Calculated properties

Calculations on Fe3PtNi2 [Pmma] with DFT (PBEsol) yield a ΔH_f of -0.1 eV/atom.
Calculations on N on the C site (N_C) (next to 6 Hf) in Hf₂Ti₃Al₂C₃ [R3m] (1 in 12) with r2SCAN meta-GGA (remark: doubtful) yield a ΔE_sub of -2.0 eV.
Calculations on W₃Mo₃RuIr [R3] with v2-sregTM yield a D(E) averaged from about 0.4 eV below to about 0.4 eV above E_F of 1.010 states/eV per atom.
With r2SCAN meta-GGA, we obtain for a neutral Ag vacancy (V_Ag) (site 4 of 5) in Mg₃Ag₁₂Al [P4/mmm] (32-atom cell, from the pure elements) a ΔE_f of 0.8 eV.
Calculations on a (110)-oriented surface of MoCu [P4/mmm] (7.2 Å film) with optB86b-vdW yield a vacuum work function of 4.5 eV.
Calculations on tetragonal Heusler FeRh₂Sn with r2SCAN meta-GGA yield a D(E) averaged from about 0.4 eV below to about 0.4 eV above E_F of 0.450 states/eV per atom, a spin polarisation of the electronic states near the Fermi level of -39.85 % and a max. atomic spin moment m_s of 3.397 Bohr magnetons.
With r2SCAN meta-GGA, we obtain for C on the N site (C_N) (site 1 of 4) in ZrTi₆N₇ [I4/mmm] (14.3% C) a D(E) averaged from about 0.4 eV below to about 0.4 eV above E_F of 0.375 states/eV per atom.
Calculations on NbNi14Zn [P4/mmm] with DFT (PBEsol) yield a D(E) averaged from about 0.4 eV below to about 0.4 eV above E_F of 1.339 states/eV per atom, a spin polarisation of the electronic states near the Fermi level of -40.81 % and a max. atomic spin moment m_s of 0.725 Bohr magnetons.